DFT results

Q: What does r2SCAN meta-GGA give for Al₂AsSb in P-4m2 ((001)-plane biaxial strain: +1.2%)?
A: The lowest optical phonon at the zone centre (negative if imaginary) is 87.67 cm⁻¹, the mean lattice thermal conductivity at 300 K is 52.74 W/(m K), the lattice thermal conductivity across the c axis at 300 K is 56.01 W/(m K), the lattice thermal conductivity along the c axis at 300 K is 46.19 W/(m K) and the mean lattice thermal conductivity at 300 K with a single isotope of each element is 54.38 W/(m K).

Q: What does HSE06 hybrid DFT give for BaAgAuS₂ in Cmme?
A: The calculated band gap is 1.59 eV.

Q: What does DFT-LDA give for NbVB₈ in C2/m?
A: The volume is 8.3 Å³ per atom.

Task: estimate the r2SCAN meta-GGA result for CaPb₂MoO₆ in C2/m.
Answer: hole mass (harmonic mean over directions) 0.753 m_e

Task: estimate the TASK result for SrGa2O4 in P21/m.
Answer: calculated smallest direct gap 5.360 eV

Task: estimate the r2SCAN meta-GGA result for LaPt4Al3 in R-3m (+2.25% biaxial strain in the (11-20) plane) (remark: without LO-TO splitting).
Answer: highest zone-center phonon frequency 329 cm⁻¹

Q: What does HSE06 hybrid DFT give for Sc₃NiCu₂ in Cmmm (under an applied pressure of 8 GPa)?
A: The density of states within about 0.2 eV of the Fermi level is 0.467 states/eV per atom.

Task: estimate the EAM (force field) result for FePt2Ni in P4/mmm (-0.5% biaxial strain in the (001) plane).
Answer: energy relative to the unstrained cell 0.245 meV/atom and mean in-plane stress, positive in tension -0.630 GPa

Q: What does DFT (PBEsol) give for AgKH₂ in R3m?
A: The mean electron effective mass is 0.40 electron masses.

Q: What does r2SCAN meta-GGA give for TaNb3AsP3 in Cm?
A: The density of states within about 0.4 eV of the Fermi level is 0.215 states/eV per atom, the highest zone-centre vibration of the computed cell is 394.5 cm⁻¹ and the energy of mixing from Nb4AsP3 and Ta4AsP3 in the Cm structure is -0.222 meV/atom.

Task: estimate the HSE06 hybrid DFT result for L12 Fe3Pt in Pm-3m (+3% biaxial strain in the (111) plane, other dimensions held) (remark: doubtful: the cells may be in different spin or electronic states, so their differences needn't come from the stated change).
Answer: lowest optical phonon at the zone centre (negative if imaginary) 130.4 cm⁻¹

Q: What does HSE06 hybrid DFT give for Cd₂MnS₃ in P6₃mc (remark: not the ground state)?
A: The largest spin moment on one atom is 4.530 μB.